DFT results

## Ru2Al3 (I4/mmm), stoichiometric crystal
PBEsol + transition-state theory with r2SCAN vibrations results
remark: the same calculation in r2SCAN missed its lab check on diffusion in compounds; a lower path may exist; uses lower magnetic states in which it wasn't relaxed
Arrhenius activation energy of the c-axis mass-transport diffusion coefficient of Ru (not the tracer coefficient) at 300 °C: 6.06 eV
log₁₀ of the c-axis Ru diffusivity for net mass transport (not the tracer diffusivity) in cm²/s at 100 °C: -80.0
log₁₀ of the c-axis Ru diffusivity for net mass transport (not the tracer diffusivity) in cm²/s at 300 °C: -51.6
log₁₀ of the c-axis Ru diffusivity for net mass transport (not the tracer diffusivity) in cm²/s at 400 °C: -43.6